Simulation summary

Q: What does r²SCAN give for RhW2B2 (space group P4/mbm, no. 127)?
A: The permittivity at 633 nm (ε1) is 11 and the permittivity at 633 nm (ε2) is 23.

Task: estimate the r²SCAN result for SrAu11Ge (space group C2/m).
Answer: permittivity at 633 nm (ε1) -11 and permittivity at 633 nm (ε2) 13

Q: What does r²SCAN give for oP10-CrB4?
A: The permittivity at 633 nm (ε1) is 12 and the permittivity at 633 nm (ε2) is 17.

Task: estimate the r²SCAN result for Mo8NbTa3 (space group Immm, no. 71).
Answer: permittivity at 633 nm (ε1) -0.08 and permittivity at 633 nm (ε2) 25

Task: estimate the r²SCAN result for PdAg3Au2 (space group P6/mmm).
Answer: permittivity at 633 nm (ε1) -9.2 and permittivity at 633 nm (ε2) 13

Task: estimate the r²SCAN result for Ca2Pd4GaAs3 (space group P-4m2).
Answer: permittivity at 633 nm (ε1) -8.0 and permittivity at 633 nm (ε2) 9.8

Q: What does r²SCAN give for Au2V2Ta (space group I4/mmm, no. 139)?
A: The permittivity at 633 nm (ε1) is 6.6 and the permittivity at 633 nm (ε2) is 28.

Q: What does r²SCAN give for ZnNiCe (space group P-62m, no. 189)?
A: The permittivity at 633 nm (ε1) is -3.0 and the permittivity at 633 nm (ε2) is 21.

Task: estimate the r²SCAN result for RuWB (space group Pnma, no. 62).
Answer: permittivity at 633 nm (ε1) 8.8 and permittivity at 633 nm (ε2) 31

Q: What does r²SCAN give for YCu2Sb2 (space group Cmcm)?
A: The permittivity at 633 nm (ε1) is 5.4 and the permittivity at 633 nm (ε2) is 18.

Q: What does r²SCAN give for Pd3La2Ca (space group P4/mmm, no. 123)?
A: The permittivity at 633 nm (ε1) is -2.4 and the permittivity at 633 nm (ε2) is 17.

Task: estimate the r²SCAN result for AlZnIr2Ni2Hf2 (space group P-4m2, no. 115).
Answer: permittivity at 633 nm (ε1) 2.0 and permittivity at 633 nm (ε2) 10